Computed values

r2SCAN+rVV10 predicts that the reaction C6H11* + H2O → C6H12O + H* at a full inhibitor layer of 3-hexyne (bound by hexyne + H* → C6H11*; 2.7 per nm²) on OH-terminated a-MoO₃ (4.1 OH/nm²) as a model for molybdenum native oxide (1.46 nm² supercell) (remark: an unconfirmed saddle; one patch of a glass that a learned potential made) has a lower bound on the transition state's imaginary frequency of 42 cm-1.
r2SCAN+rVV10 predicts that the reaction C11H19O2* + H2 → Hthd + H* at a full inhibitor layer of 2,2,6,6-tetramethyl-3,5-heptanedione (enol) (bound by Hthd → C11H19O2* + ½ H2; 1.3 per nm²) on pristine Mo(110) (1.54 nm² supercell) has a lower bound on the transition state's imaginary frequency of 1379 cm-1 and a zero-point correction to the transition-state energy (relative to the separated reactants) of 0.02 eV.